Computed values

alpha-Al2O3 in R-3c, C on O's site next to interstitial H, charge +3, atom: Al with 5 O at 1.79 to 1.92 Å and 1 H at 1.82 Å, 1.8 Å from the defect
functional: r²SCAN
Bader charge of Al (ground state): 2.50 e
change in the Bader charge of Al (from the perfect crystal): -0.01 e